Ca3Cu2Zn3 (space group Cmcm) by r2SCAN -> maximum ρλ over the transport axes 33.0 ×10⁻¹⁶ Ω m²
ScTi2Al3 (space group Imma) by r2SCAN -> maximum ρλ over the transport axes 26.2 ×10⁻¹⁶ Ω m²
Sr2NiPd4Ga3 (space group P-4m2) by r2SCAN -> maximum ρλ over the transport axes 35.7 ×10⁻¹⁶ Ω m²
Sc2ZrAu6 (space group C2/m) by r2SCAN -> maximum ρλ over the transport axes 38.0 ×10⁻¹⁶ Ω m²
Ni2RhInB (space group P4/mmm) by r2SCAN -> maximum ρλ over the transport axes 13.8 ×10⁻¹⁶ Ω m²
Sr2Rh4AuSn3 (space group P-4m2) by r2SCAN -> maximum ρλ over the transport axes 38.7 ×10⁻¹⁶ Ω m²
TaRe3Be8 (space group P3m1) by r2SCAN -> maximum ρλ over the transport axes 18.9 ×10⁻¹⁶ Ω m²
Ti3NbAl2C2 (space group P3m1) by r2SCAN -> maximum ρλ over the transport axes 47.0 ×10⁻¹⁶ Ω m²
TaV2Rh (space group Ama2) by r2SCAN -> maximum ρλ over the transport axes 16.1 ×10⁻¹⁶ Ω m²
Sc6SnGe2Se3 (space group C2/m) by r2SCAN -> maximum ρλ over the transport axes 55.7 ×10⁻¹⁶ Ω m²
Ba2SnGe (space group P21/m) by r2SCAN -> maximum ρλ over the transport axes 245 ×10⁻¹⁶ Ω m²
Sc2Pd9Ag (space group P4/mmm) by r2SCAN -> maximum ρλ over the transport axes 14.4 ×10⁻¹⁶ Ω m²
ScAu2Sn (space group Cmcm) by r2SCAN -> maximum ρλ over the transport axes 32.5 ×10⁻¹⁶ Ω m²
Ag2RuO4 (space group C2/m) by r2SCAN -> maximum ρλ over the transport axes 76.4 ×10⁻¹⁶ Ω m²
Sc3Pd2Ag (space group P4/mmm) by r2SCAN -> maximum ρλ over the transport axes 11.7 ×10⁻¹⁶ Ω m²
Y6AlSi2 (space group Immm) by r2SCAN -> maximum ρλ over the transport axes 55.1 ×10⁻¹⁶ Ω m², spin polarization P of the electric current -3 %
BaIn3 (space group Cmcm) by r2SCAN -> maximum ρλ over the transport axes 34.3 ×10⁻¹⁶ Ω m²
Ca2Pd3Sn5 (space group Cmc21) by r2SCAN -> maximum ρλ over the transport axes 58.6 ×10⁻¹⁶ Ω m²
Ca2Ni3Ga5 (space group Ibam) by r2SCAN -> maximum ρλ over the transport axes 23.2 ×10⁻¹⁶ Ω m², spin polarization P of the electric current 9 %
Au2RhIn (space group P4/mmm) by r2SCAN -> maximum ρλ over the transport axes 47.5 ×10⁻¹⁶ Ω m²
VMoRhIr (space group Pmmm) by r2SCAN -> maximum ρλ over the transport axes 6.53 ×10⁻¹⁶ Ω m²
TiVGaC (space group P-6m2) by r2SCAN -> maximum ρλ over the transport axes 24.2 ×10⁻¹⁶ Ω m²
BaAgTeSe3 (space group P21/m) by r2SCAN+rVV10 -> maximum ρλ over the transport axes 530 ×10⁻¹⁶ Ω m²
Sc4Ru3Ge (space group R-3m) by r2SCAN -> maximum ρλ over the transport axes 18.0 ×10⁻¹⁶ Ω m²
La2ScZn (space group Imm2) by r2SCAN -> maximum ρλ over the transport axes 32.1 ×10⁻¹⁶ Ω m²
Ca4Pd3Au (space group P4/mmm) by r2SCAN -> maximum ρλ over the transport axes 20.6 ×10⁻¹⁶ Ω m²
Zr6AlSn (space group P4/mmm) by r2SCAN -> maximum ρλ over the transport axes 19.4 ×10⁻¹⁶ Ω m²
Hf6ZnAl (space group P4/mmm) by r2SCAN -> maximum ρλ over the transport axes 16.1 ×10⁻¹⁶ Ω m²
SrMg5Ge2 (space group Immm) by r2SCAN -> maximum ρλ over the transport axes 54.5 ×10⁻¹⁶ Ω m²
Ti2Ir9Zn (space group P4/mmm) by r2SCAN -> maximum ρλ over the transport axes 10.9 ×10⁻¹⁶ Ω m²
Ta4Rh5Zn (space group P4/mmm) by r2SCAN -> maximum ρλ over the transport axes 11.0 ×10⁻¹⁶ Ω m²
MoNiIr (space group P21/m) by r2SCAN -> maximum ρλ over the transport axes 13.2 ×10⁻¹⁶ Ω m²